First-principles data

## 180° ferroelectric domain wall lying in the (213̄0) plane of wurtzite Al₀.₇₉₆Sc₀.₂₀₄N, stepped IDB* (a kink each 2½ cells), propagating through movement of those kinks, one randomly drawn configuration (216 sites)
r²SCAN on r²SCAN+rVV10 geometries results
remark: not checked against measurements
domain wall energy density: 220 mJ/m²

## 180° wall with an (010) wall plane in the polar o-phase (Pca2_1) of HfO₂, with the tetragonal pattern reversed and the polar layers in register, which is locally Pbca, strained across the polar axis by 0% along a and +1.5% along b
LDA on r²SCAN+rVV10 geometries results
remark: not checked against measurements
domain wall energy density: -25.4 mJ/m²
energy barrier for collective wall migration by one step (O remains in its cation tetrahedron): 582.9 mJ/m²

## the 180° domain wall on (10-10) in wurtzite Al0.833Mg0.083Hf0.083N, the zigzag inversion boundary IDB*, one random arrangement of 216 sites
HSE06 on r²SCAN+rVV10 geometries results
remark: not checked against measurements
domain wall energy density: 203 mJ/m²

## 180° wall with an (100) wall plane in the polar o-phase (Pca2_1) of ZrO₂, tetragonal distortion pattern preserved, polar layers aligned, strain perpendicular to the polar axis of -1.5% along a and 0% along b
r2SCAN results
remark: not checked against measurements
domain wall energy density: 187.2 mJ/m²
energy barrier for collective wall migration by one step (O remains in its cation tetrahedron): 58.2 mJ/m²
ΔP across the wall (O staying in its cation tetrahedron): 108.4 μC/cm2

## 180° ferroelectric domain wall lying in the (112̄0) plane of wurtzite InN, armchair 180° wall, a-lattice strained biaxially by +2%, ⊥ P_s
HSE06 on r²SCAN+rVV10 geometries results
remark: not checked against measurements
domain wall energy density: 207.9 mJ/m²
activation energy per unit area for moving the entire domain wall one step: 167.4 mJ/m²

## 180° wall with an (010) wall plane in the polar o-phase (Pca2_1) of Hf₀.₅Zr₀.₅O₂, with the tetragonal pattern reversed and the polar layers in register, which is locally Pbca, cations ordered in planes that alternate along c, at +2% biaxial strain across the polar axis
HSE06 on r²SCAN+rVV10 geometries results
remark: not checked against measurements
domain wall energy density: 47.2 mJ/m²
wall-migration energy barrier for a single step of the entire wall, with O moving across the cation plane: 277.5 mJ/m²

## 180° ferroelectric domain wall lying in the (112̄0) plane of wurtzite BeO, armchair 180° wall, a-lattice strained biaxially by +4%, ⊥ P_s
PBEsol results
remark: not checked against measurements
domain wall energy density: 210 mJ/m²
activation energy per unit area for moving the entire domain wall one step: 229.1 mJ/m²
difference in polarization between the domains on either side of the wall: 225.5 μC/cm2

## R3c-LiTaO₃, 180° wall on (112̄0), Y-type domain wall, biaxial strain of -1% (⊥ c)
HSE06 on r²SCAN+rVV10 geometries results
remark: not checked against measurements
domain wall energy density: 78.1 mJ/m²
activation energy per unit area for moving the entire domain wall one step: 21.8 mJ/m²

## 180° ferroelectric domain wall lying in the (314̄0) plane of wurtzite ZnO, IDB* wall with one kink per 3.5 unit cells, moving by kink propagation, +5% biaxial strain in the basal plane
PBEsol results
remark: not checked against measurements
domain wall energy density: 118.3 mJ/m²
activation energy per unit area for moving the entire domain wall one step: 25.7 mJ/m²
difference in polarization between the domains on either side of the wall: 127.5 μC/cm2

## 180° ferroelectric domain wall lying in the (112̄0) plane of wurtzite GaN, armchair 180° wall, a-lattice strained biaxially by +4%, ⊥ P_s
HSE06 on r²SCAN+rVV10 geometries results
remark: not checked against measurements
domain wall energy density: 282.1 mJ/m²
activation energy per unit area for moving the entire domain wall one step: 243.0 mJ/m²

## the 180° domain wall on (10-10) in wurtzite Al0.574Sc0.213Y0.213N, the zigzag inversion boundary IDB*, one random arrangement of 216 sites
HSE06 on r²SCAN+rVV10 geometries results
remark: not checked against measurements
domain wall energy density: 171 mJ/m²
mean barrier for uniform one-step translation of the domain wall without kinks or nuclei: 231 mJ/m²

## 180° polarization domain wall with (100) as its wall plane in ferroelectric tetragonal PbTiO₃, at -1% biaxial strain perpendicular to the polar axis
r²SCAN+rVV10 results
remark: not checked against measurements
domain wall energy density: 279.1 mJ/m²
activation energy per unit area for moving the entire domain wall one step: 253.9 mJ/m²
difference in polarization between the domains on either side of the wall: 212.5 μC/cm2
wall-normal expansion: 2 pm
largest Bloch-like polar displacement in the wall: 0.01 Å

## 180° ferroelectric domain wall lying in the (101̄0) plane of wurtzite Al₀.₉₁₇Gd₀.₀₈₃N, IDB* (zigzag) domain wall, one random supercell of 216 sites, no configurational averaging
r²SCAN on r²SCAN+rVV10 geometries results
remark: not checked against measurements
domain wall energy density: 179 mJ/m²
mean barrier for uniform one-step translation of the domain wall without kinks or nuclei: 539 mJ/m²

## 180° ferroelectric domain wall lying in the (101̄0) plane of wurtzite Zn₀.₈₃₃Ca₀.₁₆₇O, IDB* (zigzag) domain wall, one random supercell of 216 sites, no configurational averaging
HSE06 on r²SCAN+rVV10 geometries results
remark: not checked against measurements
domain wall energy density: 117 mJ/m²

## 180° ferroelectric domain wall lying in the (213̄0) plane of wurtzite Al₀.₇₅₀Ga₀.₂₅₀N, stepped IDB* (a kink each 2½ cells), propagating through movement of those kinks, one randomly drawn configuration (216 sites)
LDA on r²SCAN+rVV10 geometries results
remark: not checked against measurements
domain wall energy density: 326 mJ/m²

## the 180° domain wall on (11-20) in wurtzite Al0.583Sc0.208Y0.208N, the armchair inversion boundary, one random arrangement of 240 sites
r²SCAN+rVV10 results
remark: not checked against measurements
domain wall energy density: 181 mJ/m²
mean barrier for uniform one-step translation of the domain wall without kinks or nuclei: 134 mJ/m²